DFT results

ScZrCu6 (Pmm2) by r²SCAN → states at the Fermi level per eV per atom of its element (Sc 3d) 0.71, states at the Fermi level per eV per atom of its element (Zr 4d) 1.19, states at the Fermi level per eV per atom of its element (Cu 3d) 0.096
InFeF5 (Immm) by r2SCAN+U → mean electron mass 0.52 m_e
Al5ScY4 (P4/mmm) by r²SCAN → states at the Fermi level per eV per atom of its element (Y 4d) 0.42, states at the Fermi level per eV per atom of its element (Sc 3d) 0.54, states at the Fermi level per eV per atom of its element (Al 3p) 0.13
C5H8LiNO4 (P1) by r2SCAN+rVV10 → mean Bader basin volume (Li) 3.0 Å³, mean Bader basin volume (C) 6.5 Å³, mean Bader basin volume (O) 16.8 Å³, mean Bader basin volume (N) 12.5 Å³, mean Bader basin volume (H) 4.6 Å³
In3AsS3 (Cm) by r2SCAN + SOC → valence spin splitting 2 meV, conduction spin splitting 0.00 meV, conduction spin splitting coefficient α 0.08 eV Å
SmMn7O12 (Im-3) by r2SCAN+U → interband ε2 (3 eV) 1.8, interband ε2 (5 eV) 4.8
NiMgP2O7 (P-1) by r2SCAN+U → energy of formation -2.45 eV/atom
Na4Rh3IrSe8 (R-3m) by r²SCAN → mean Bader charge (Na) 0.85 e, mean Bader charge (Rh) 0.37 e, mean Bader charge (Ir) 0.29 e, mean Bader charge (Se) -0.60 e